Computed values

Within r2SCAN, Sc2IrNi2Pt (C2/m) (remark: doubtful: the cell and its end members may not have kept one structure) is found to have a mixing enthalpy with respect to R-3m Sc2IrNi3 and R-3m Sc2IrPt3 of -61.48 meV atom⁻¹.